Calculated properties

Br1 Co1 I5 Th1 in C2/m / r2SCAN+U / net moment: 0.00 μB per atom
F5 Ga2 H2 N1 in P1 / r2SCAN+rVV10 / net moment: 0.00 μB per atom
cesium silver telluride (CsAgTe) in Cmcm / DFT (r2SCAN) / net moment: 0.00 μB per atom
NiRhO3 in R-3 / r2SCAN+U / net moment: 0.20 μB per atom